r2SCAN meta-GGA predicts that a neutral P-on-N antisite (next to 1 Al) in InAl2N2P in P3m1 (24-atom cell) has a density of states within about 0.4 eV of the Fermi level of 0.049 states/eV per atom.